{"formula": "SnPbSTe", "sg": "Cm", "case": "(010) surface, 6.6 Å film", "xc": "WC", "remark": "doubtful: it includes the strain energy of another functional's geometry", "E_surf [J/m²]": 0.44}
{"formula": "InGa2Al3N6", "sg": "P3m1", "case": "neutral H interstitial, 36-atom cell, from the pure elements", "xc": "RPBE+D3", "remark": "doubtful: it includes the strain energy of another functional's geometry", "formation energy E_f [eV]": 2.09}
{"formula": "antimony trisulfide", "sg": "R3̄m", "case": "2D sheet, 2-layer", "xc": "HSE06@PBE", "calculated E_gap [eV]": 0.85, "experimental value": "bulk Sb2S3 (antimonite, Pnma): band gap 1.7 eV"}
{"formula": "tetradymite-type Bi₂Te₂Se", "sg": "R3̄m", "case": "2D sheet, 2-layer", "xc": "HSEsol", "calculated E_gap [eV]": 0.93, "experimental value": "bulk Bi2Te2Se (R-3m): band gap 0.3 eV"}